LDA run on Al₂ScBiO₆ (#121), under 2 GPa finished: calculated band gap = 2.71 eV
r²SCAN run on Ti2MoN3 (Immm), at 4 GPa finished: calculated band gap = 0.00 eV